Computed values

When a 2D sheet of SnO (+1.5% uniaxial strain along the shortest lattice vector) is calculated with r2SCAN, the reciprocal of the direction-averaged inverse hole effective mass is 4.045 m₀, the strain energy Es is -0.039 meV atom⁻¹ and the uniaxial stress as force per unit width (positive for tension) is 0.014 N/m.

When HfZr2TiO8 (I-4) is calculated with PBE, the reciprocal of the direction-averaged inverse hole effective mass is 1.593 m₀.

When Ca2ZnN2 (I4/mmm, no. 139) (under biaxial strain of +1.6% in the (001) plane) is calculated with PBEsol, the reciprocal of the direction-averaged inverse hole effective mass is 0.765 m₀, the strain energy Es is 4.035 meV atom⁻¹ and the half-trace of the in-plane stress tensor (compression negative) is 2.618 GPa.

When monoclinic WO3 (P21/c, no. 14) (-0.8% axial strain in the [100] direction) is calculated with PBE (remark: doubtful), the reciprocal of the direction-averaged inverse hole effective mass is 1.712 m₀.

When Li8HfO6 (R-3) (at 2.5 GPa) is calculated with PBEsol, the reciprocal of the direction-averaged inverse hole effective mass is 1.265 m₀.

As measured, unstrained CuI (γ, F-43m) has a hole mass of 1.4 m_e. We ran PBE on zincblende CuI (under biaxial strain of +2% in the (111) plane) and found that its reciprocal of the direction-averaged inverse hole effective mass is 0.444 m₀, its strain energy Es is 4.884 meV atom⁻¹ and its half-trace of the in-plane stress tensor (compression negative) is 1.370 GPa.

When Sc2AlN3 (C2/m, no. 12) (-4.5% axial strain in the [100] direction) is calculated with GLLB-SC, the reciprocal of the direction-averaged inverse hole effective mass is 0.482 m₀.

We ran PBEsol on rocksalt LiCl (Fm-3m, no. 225) (under biaxial strain of +2.4% in the (110) plane) (remark: doubtful) and found that its reciprocal of the direction-averaged inverse hole effective mass is 1.104 m₀.

When KLaBiTaO6 (P4mm, no. 99) is calculated with PBEsol, the reciprocal of the direction-averaged inverse hole effective mass is 0.778 m₀.

We ran MS2 on Be2LaN2Cl (P-6m2, no. 187) (remark: doubtful) and found that its reciprocal of the direction-averaged inverse hole effective mass is 2.010 m₀.

We ran LDA on Mo4Se7Te (Pm) and found that its reciprocal of the direction-averaged inverse hole effective mass is 1.010 m₀.

When GaAl2N3 (P3m1, no. 156) is calculated with PBE, the reciprocal of the direction-averaged inverse hole effective mass is 0.710 m₀.